Calculated properties

| Formula | Space group | Functional | Result |
|---|---|---|---|
| Ta2VSe6 | C2/m | r2SCAN+rVV10 | mean atomic volume 22.9 Å^3/atom |
| PdPtTe3 | R-3m | r2SCAN+rVV10 | D_calc 9.55 g/cm^3; energy relative to competing phases 13 meV per atom; cohesive energy Ec 4.01 eV/atom; N(EF) 0.31 per eV per atom |